RPBE + Boltzmann transport with electron-phonon scattering gives Ba1 Cu2 Ga1 (space group R-3m) (remark: the same calculation in r2SCAN missed its lab check on Hall coefficients for a constant mean free path; so anisotropic that a polycrystal's value can lie far from the mean) an ordinary weak-field Hall coefficient at 295 K (negative if electron-like) (field along a) of 1.79 ×10⁻¹⁰ m³/C, an ordinary weak-field Hall coefficient at 295 K (negative if electron-like) (field along c) of 0.933 ×10⁻¹⁰ m³/C, an ordinary weak-field Hall coefficient at 295 K (negative if electron-like) (averaged over directions) of 1.51 ×10⁻¹⁰ m³/C and a phonon-limited Hall mobility at 295 K (from the means over directions) of 5.5 cm²/(V s).
LAK + Boltzmann transport with a constant relaxation time predicts that Rh1 Si1 Ti1 (space group Pnma) (r²SCAN meta-GGA geometry, axes labelled c, a, b from longest to shortest) (remark: the same calculation in r2SCAN missed its lab check on Hall coefficients for a constant mean free path; a component's sign depends on the scattering that is assumed) has an ordinary weak-field Hall coefficient at 295 K (negative if electron-like) (field along a) of 0.216 ×10⁻¹⁰ m³/C, an ordinary weak-field Hall coefficient at 295 K (negative if electron-like) (field along b) of 2.73 ×10⁻¹⁰ m³/C, an ordinary weak-field Hall coefficient at 295 K (negative if electron-like) (field along c) of 1.09 ×10⁻¹⁰ m³/C and an ordinary weak-field Hall coefficient at 295 K (negative if electron-like) (averaged over directions) of 1.34 ×10⁻¹⁰ m³/C.
LAK + Boltzmann transport with a constant relaxation time gives Co1 Hf2 P1 (space group P2₁/m) (r²SCAN meta-GGA geometry, axes labelled c, a, b from longest to shortest) (remark: the same calculation in r2SCAN missed its lab check on Hall coefficients for a constant mean free path) an ordinary weak-field Hall coefficient at 295 K (negative if electron-like) (averaged over directions) of 0.239 ×10⁻¹⁰ m³/C.
PBEsol + Boltzmann transport with a constant relaxation time gives Ti2Ni-type Hf₂Rh (cell and coordinates from the r²SCAN meta-GGA) (remark: the same calculation in r2SCAN missed its lab check on Hall coefficients for a constant mean free path; the mean Hall coefficient's sign depends on the scattering that is assumed; may not be converged) an ordinary weak-field Hall coefficient at 295 K (negative if electron-like) of 0.721 ×10⁻¹⁰ m³/C.
LAK + Boltzmann transport with a constant relaxation time predicts that Pu2C3-type lanthanum sesquicarbide (cell and coordinates from the r²SCAN meta-GGA) (remark: the same calculation in r2SCAN missed its lab check on Hall coefficients for a constant mean free path) has an ordinary weak-field Hall coefficient at 295 K (negative if electron-like) of -3.52 ×10⁻¹⁰ m³/C.
HSE06 + Boltzmann transport with a constant relaxation time gives Ba2 Bi1 (space group I4/mmm) (cell and coordinates from the r²SCAN meta-GGA) (remark: the same calculation in r2SCAN missed its lab check on Hall coefficients for a constant mean free path; without dispersion, so weakly bound layers or chains may lie too far apart; the mean Hall coefficient's sign depends on the scattering that is assumed; so anisotropic that a polycrystal's value can lie far from the mean) an ordinary weak-field Hall coefficient at 295 K (negative if electron-like) (field along a) of 28.3 ×10⁻¹⁰ m³/C, an ordinary weak-field Hall coefficient at 295 K (negative if electron-like) (field along c) of -2.33 ×10⁻¹⁰ m³/C and an ordinary weak-field Hall coefficient at 295 K (negative if electron-like) (averaged over directions) of 18.1 ×10⁻¹⁰ m³/C.
r²SCAN with spin–orbit coupling + Boltzmann transport with a constant relaxation time gives B1 Ir1 Li1 (space group Fddd) (relaxed using the r2SCAN functional, a the shortest axis and c the longest) (remark: the same calculation in r2SCAN missed its lab check on Hall coefficients for a constant mean free path) an ordinary weak-field Hall coefficient at 295 K (negative if electron-like) (field along a) of 37.3 ×10⁻¹⁰ m³/C, an ordinary weak-field Hall coefficient at 295 K (negative if electron-like) (field along b) of 19.6 ×10⁻¹⁰ m³/C, an ordinary weak-field Hall coefficient at 295 K (negative if electron-like) (field along c) of -13.2 ×10⁻¹⁰ m³/C and an ordinary weak-field Hall coefficient at 295 K (negative if electron-like) (averaged over directions) of 14.6 ×10⁻¹⁰ m³/C.
LAK + Boltzmann transport with a constant relaxation time gives Lu2Ni2Al (space group Immm) (r2SCAN structure, axes a < b < c) (remark: the same calculation in r2SCAN missed its lab check on Hall coefficients for a constant mean free path; so anisotropic that a polycrystal's value can lie far from the mean) an ordinary weak-field Hall coefficient at 295 K (negative if electron-like) (field along a) of -3.85 ×10⁻¹⁰ m³/C, an ordinary weak-field Hall coefficient at 295 K (negative if electron-like) (field along b) of 2.46 ×10⁻¹⁰ m³/C, an ordinary weak-field Hall coefficient at 295 K (negative if electron-like) (field along c) of 2.07 ×10⁻¹⁰ m³/C and an ordinary weak-field Hall coefficient at 295 K (negative if electron-like) (averaged over directions) of 0.226 ×10⁻¹⁰ m³/C.
r²SCAN with spin–orbit coupling + Boltzmann transport with a constant mean free path predicts that ZrRuSi (space group P-62m) (r2SCAN structure) (remark: the same calculation in r2SCAN missed its lab check; so anisotropic that a polycrystal's value can lie far from the mean) has an ordinary weak-field Hall coefficient at 295 K (negative if electron-like) (field along a) of -3.42 ×10⁻¹⁰ m³/C, an ordinary weak-field Hall coefficient at 295 K (negative if electron-like) (field along c) of -2.73 ×10⁻¹⁰ m³/C and an ordinary weak-field Hall coefficient at 295 K (negative if electron-like) (averaged over directions) of -3.19 ×10⁻¹⁰ m³/C.
PBEsol + Boltzmann transport with a constant mean free path gives Bi2 Pd2 Sr1 (space group P4/nmm) (cell and coordinates from the r²SCAN meta-GGA) (remark: the same calculation in r2SCAN missed its lab check; without dispersion, so weakly bound layers or chains may lie too far apart; a component's sign depends on the scattering that is assumed; so anisotropic that a polycrystal's value can lie far from the mean) an ordinary weak-field Hall coefficient at 295 K (negative if electron-like) (field along a) of 3.67 ×10⁻¹⁰ m³/C, an ordinary weak-field Hall coefficient at 295 K (negative if electron-like) (field along c) of 1.57 ×10⁻¹⁰ m³/C and an ordinary weak-field Hall coefficient at 295 K (negative if electron-like) (averaged over directions) of 2.98 ×10⁻¹⁰ m³/C.
LAK + Boltzmann transport with a constant mean free path gives HfNiAl (space group P-62m) (r2SCAN structure) (remark: the same calculation in r2SCAN missed its lab check; so anisotropic that a polycrystal's value can lie far from the mean) an ordinary weak-field Hall coefficient at 295 K (negative if electron-like) (field along a) of 2.43 ×10⁻¹⁰ m³/C, an ordinary weak-field Hall coefficient at 295 K (negative if electron-like) (field along c) of 107 ×10⁻¹⁰ m³/C and an ordinary weak-field Hall coefficient at 295 K (negative if electron-like) (averaged over directions) of 37.4 ×10⁻¹⁰ m³/C.
r²SCAN + Boltzmann transport with a constant mean free path predicts that Al7 Ca3 Cu2 (space group R-3m) (cell and coordinates from the r²SCAN meta-GGA) (remark: this method missed its lab check; the bands' parts of the mean Hall coefficient nearly cancel, so unequal scattering could change even its sign) has an ordinary weak-field Hall coefficient at 295 K (negative if electron-like) (field along a) of 1.34 ×10⁻¹⁰ m³/C, an ordinary weak-field Hall coefficient at 295 K (negative if electron-like) (field along c) of 2.23 ×10⁻¹⁰ m³/C and an ordinary weak-field Hall coefficient at 295 K (negative if electron-like) (averaged over directions) of 1.64 ×10⁻¹⁰ m³/C.
PBEsol + Boltzmann transport with a constant relaxation time gives C5 Cl2 La4 (space group C2/m) (structure optimized with r2SCAN, axes chosen so that a > c > b) (remark: the same calculation in r2SCAN missed its lab check on Hall coefficients for a constant mean free path) an ordinary weak-field Hall coefficient at 295 K (negative if electron-like) (averaged over directions) of -8.89 ×10⁻¹⁰ m³/C.
r²SCAN + Boltzmann transport with a constant mean free path predicts that Au2 Sn1 Y2 (space group P4₂/mnm) (cell and coordinates from the r²SCAN meta-GGA) (remark: this method missed its lab check; the bands' parts of the mean Hall coefficient nearly cancel, so unequal scattering could change even its sign; so anisotropic that a polycrystal's value can lie far from the mean) has an ordinary weak-field Hall coefficient at 295 K (negative if electron-like) (field along a) of -4.91 ×10⁻¹⁰ m³/C, an ordinary weak-field Hall coefficient at 295 K (negative if electron-like) (field along c) of 2.68 ×10⁻¹⁰ m³/C and an ordinary weak-field Hall coefficient at 295 K (negative if electron-like) (averaged over directions) of -2.38 ×10⁻¹⁰ m³/C.
LAK + Boltzmann transport with a constant relaxation time predicts that B3 Co1 Mo3 (space group Cmcm) (relaxed using the r2SCAN functional, a the shortest axis and c the longest) (remark: the same calculation in r2SCAN missed its lab check on Hall coefficients for a constant mean free path; a component's sign depends on the scattering that is assumed) has an ordinary weak-field Hall coefficient at 295 K (negative if electron-like) (field along a) of 4.41 ×10⁻¹⁰ m³/C, an ordinary weak-field Hall coefficient at 295 K (negative if electron-like) (field along b) of -0.922 ×10⁻¹⁰ m³/C, an ordinary weak-field Hall coefficient at 295 K (negative if electron-like) (field along c) of -3.49 ×10⁻¹⁰ m³/C and an ordinary weak-field Hall coefficient at 295 K (negative if electron-like) (averaged over directions) of 0.001 ×10⁻¹⁰ m³/C.
r²SCAN with spin–orbit coupling + Boltzmann transport with a constant relaxation time gives Au3 Zr1 (space group Pmmn) (after r2SCAN structural relaxation, unit cell with a < c < b) (remark: the same calculation in r2SCAN missed its lab check on Hall coefficients for a constant mean free path; the mean Hall coefficient's sign depends on the scattering that is assumed; so anisotropic that a polycrystal's value can lie far from the mean) an ordinary weak-field Hall coefficient at 295 K (negative if electron-like) (field along a) of -3.09 ×10⁻¹⁰ m³/C, an ordinary weak-field Hall coefficient at 295 K (negative if electron-like) (field along b) of -1.13 ×10⁻¹⁰ m³/C, an ordinary weak-field Hall coefficient at 295 K (negative if electron-like) (field along c) of -0.968 ×10⁻¹⁰ m³/C and an ordinary weak-field Hall coefficient at 295 K (negative if electron-like) (averaged over directions) of -1.73 ×10⁻¹⁰ m³/C.